Calculations on Zn_Si in 3C-SiC (F4̄3m) with DD-RSH-CAM (remark: a charge may not be stable) yield an emission linewidth at 300 K for electron capture by the 0 charge state of 0.37 eV.